Calculated properties

Compound	Case	Functional	Carbon-13 contact hyperfine coupling [MHz]	Anisotropic ¹³C HFC A_aniso (A∥ = A_iso + 2A_aniso) [MHz]	Spin density integrated over the atom's Voronoi cell [electrons]
3C-SiC	B_Si–C_Si, 3C polytype, charge 0, spin 1/2, about Cs symmetry, nucleus: C with 1 B at 1.64 Å and 3 Si at 1.90 to 1.91 Å, 3.18 Å from the atom with the most spin, mean of 2 alike	PBEsol on HSE06 geometries	7.27	3.30	0.030
alpha-Al2O3	C_O–C_O, charge +1, spin 1/2, about C1 symmetry, nucleus: C with 1 C at 1.32 Å and 3 Al at 2.02 to 2.09 Å, part of the defect and with the most spin	DD-PBE0 on HSE06 geometries	17.6	36.8	0.342